First-principles data

crystal & space group & system & functional & result \\
\hline
Mg2AsN3 & Cmc21 & - & DFT-HSE06 & longest distance from As to its first shell of neighbours 1.851 Å \\
Al5N3PAs & Imm2 & +0.5% biaxial strain in the (010) plane & DFT-r2SCAN & longest distance from As to its first shell of neighbours 2.354 Å \\
W2Mo2P5As3 & Cm & at 3 GPa & DFT-r2SCAN & longest distance from As to its first shell of neighbours 2.596 Å; change in volume -1.642 % \\
ordered In0.8Ga0.2As0.2Sb0.8 & Imm2 & under biaxial strain of +0.8% in the (001) plane & DFT-r2SCAN & longest distance from As to its first shell of neighbours 2.699 Å; strain normal to the (001) plane -0.846 % \\
In5AlAs2P4 & P1 & +0.5% biaxial strain in the (010) plane & DFT-HSE06 & longest distance from As to its first shell of neighbours 2.653 Å; strain normal to the (010) plane -0.414 % \\
Y5LaAs6 & C2/m & under biaxial strain of -2% in the (010) plane & DFT-r2SCAN & longest distance from As to its first shell of neighbours 2.995 Å; strain normal to the (010) plane 1.247 % \\
AsCl5 & C2/m & at 1 GPa & HSE06+D3 & longest distance from As to its first shell of neighbours 2.255 Å; change in volume -8.695 % \\
NbAs2 & C2/m & -3% biaxial strain in the (100) plane & DFT-r2SCAN & longest distance from As to its first shell of neighbours 3.101 Å; strain normal to the (100) plane 1.759 % \\